Simulation summary

## Pd on Pd(100), at 370 K and 0.3 ML/s
PBE results
terrace migration barrier: 0.730 eV
E_a for step descent: 0.856 eV